Simulation summary

OFR2 predicts that Sr2RuS4 (I4/mmm) has a calculated band gap of 0.00 eV.

PET-OMat-S (machine-learned potential) predicts that Ni₃AuIn₂ (P6/mmm) (-2.4% biaxial strain in the (0001) plane) has a strain-induced change in total energy of 14.93 meV per atom and a direction-averaged in-plane stress σ_ip (positive for tension) of -6.244 GPa.